DFT results

Q: What does r²SCAN + Kubo-Greenwood on PBEsol geometries give for Al randomly substituted for Ni in trinickel aluminide (Pm-3m) (orientational average without atomic motion, starting from ferromagnetic order, defects on 16% of nickel positions or 12.0 out of 100 sites in the crystal) (remark: spin-orbit coupling, which is left out, would probably raise it; any ferromagnetism of this host is weak, and may not be real; this functional tends to overestimate metals' moments)?
A: The residual resistivity of one spin channel alone (spin parallel to the starting moments) is 300 μΩ cm and the residual resistivity of one spin channel alone (spin antiparallel to the starting moments) is 300 μΩ cm.

Task: estimate the r²SCAN + Kubo-Greenwood on PBEsol geometries result for randomly distributed Si vacancies in scandium monosilicide (Cmcm) (orientational average without atomic motion, starting from ferromagnetic order, defects on 12% of silicon positions or 6.2 out of 100 sites in the crystal) (remark: over 15% unsure, as the sampled cells differ; from only two cells; this functional tends to overestimate metals' moments; relaxed without spin).
Answer: residual resistivity of one spin channel alone (spin parallel to the starting moments) 240 μΩ cm and residual resistivity of one spin channel alone (spin antiparallel to the starting moments) 240 μΩ cm

Q: What does r²SCAN + Kubo-Greenwood on PBEsol geometries give for randomly distributed Si vacancies in vanadium disilicide (P6222) (orientational average without atomic motion, starting from ferromagnetic order, defects on 5% of silicon positions or 3.2 out of 100 sites in the crystal) (remark: the host has few or slow carriers, so it may be off severalfold; some moments ended antiparallel, which may not be the lowest order; this functional tends to overestimate metals' moments)?
A: The residual resistivity of one spin channel alone (spin parallel to the starting moments) is 260 μΩ cm and the residual resistivity of one spin channel alone (spin antiparallel to the starting moments) is 260 μΩ cm.

Q: What does r²SCAN + Kubo-Greenwood on PBEsol geometries give for Co35W65 in the amorphous state (quenched from the melt, FM start, no thermal vibrations) (remark: the same calculation in PBEsol missed its lab check on glasses; not fully relaxed; this functional tends to overestimate metals' moments; a learned potential made the glass)?
A: The residual resistivity of one spin channel alone (spin parallel to the starting moments) is 260 μΩ cm and the residual resistivity of one spin channel alone (spin antiparallel to the starting moments) is 280 μΩ cm.